Calculated properties

[r²SCAN+D3(BJ)] Pt5SSe8Te (P3m1, No. 156), neutral missing Se atom (site 8 of 8), periodic cell with 45 atoms: DOS within ~0.4 eV of EF = 0.234 states/eV per atom
[GGA-PBEsol] LaYAl2 (Fm-3m), Ni substituting for Al, 1 in 16: DOS within ~0.4 eV of EF = 0.574 states/eV per atom
[HSE06] Mg2Fe3P (R-3m), neutral P vacancy, 24-atom cell (remark: not the ground state; doubtful: the run may have ended in a false, metastable or unconverged electronic or spin state): DOS within ~0.4 eV of EF = 0.398 states/eV per atom, near-EF spin polarization = -30.98 %
[GGA-PBEsol] Zn3CuSc3Si2 (P31m, No. 157), In-for-Si substitution, 1/6 substitution: DOS within ~0.4 eV of EF = 0.339 states/eV per atom
[HSEsol] Co8WNbTa2 (P3m1, No. 156), neutral interstitial C, periodic cell with 36 atoms: DOS within ~0.4 eV of EF = 0.454 states/eV per atom, near-EF spin polarization = 9.69 %, total spin magnetic moment of the cell = 50.58 Bohr magnetons, largest local magnetic moment (spin contribution) = 2.183 Bohr magnetons
[GGA-PBEsol] Au7Cu2 (P-62m), neutral Au vacancy (11-fold site), 27-atom cell (remark: doubtful): DOS within ~0.4 eV of EF = 0.332 states/eV per atom
[r²SCAN+SOC] L12 Rh3V, Mo-for-Rh substitution, 1/24 substitution: DOS within ~0.4 eV of EF = 0.716 states/eV per atom
[GGA-PBEsol] Zr2HfB6 (P-31m, No. 162), neutral missing B atom, periodic cell with 27 atoms: DOS within ~0.4 eV of EF = 0.197 states/eV per atom
[LDA] antiperovskite ZnNi3C, Si-for-C substitution, 1/8 substitution: DOS within ~0.4 eV of EF = 0.544 states/eV per atom
[HSE06] Cu2Co2MoNb3 (P4mm, No. 99): DOS within ~0.4 eV of EF = 0.695 states/eV per atom
[rev-vdW-DF2] Hf5Si3 (P6_3/mcm, No. 193), Sb-for-Hf substitution (15-fold site), 1/20 substitution: DOS within ~0.4 eV of EF = 0.564 states/eV per atom
[r²SCAN+rVV10] Au5Sn (R32), Ir substituting for Au (next to 10 Au and 2 Sn), 1 in 20 (remark: doubtful): DOS within ~0.4 eV of EF = 0.340 states/eV per atom
[HSEsol] Ni3BaGe2 (P6_3/mmc, No. 194): DOS within ~0.4 eV of EF = 0.460 states/eV per atom
[GGA-PBEsol] Al2Cu2PtRhTi2 (P-4m2, No. 115), neutral missing Pt atom, periodic cell with 32 atoms: DOS within ~0.4 eV of EF = 0.626 states/eV per atom
[GGA-PBEsol] MgZrRhCu (F-43m), Sc substituting for Zr, 1 in 8: DOS within ~0.4 eV of EF = 0.692 states/eV per atom
[r²SCAN+D3(BJ)-ATM] Ga6Nb10C (P-31m, No. 162): DOS within ~0.4 eV of EF = 0.528 states/eV per atom